| formula | space group | theory | result |
|---|---|---|---|
| Sr2Ca2Bi2Cu3O10 | I4/mmm | r²SCAN | energy of formation -1.86 eV/atom |
| V2Ru3Rh3 | #47 | r²SCAN | mean Bader charge (V) 1.24 e; mean Bader charge (Ru) -0.30 e; mean Bader charge (Rh) -0.53 e |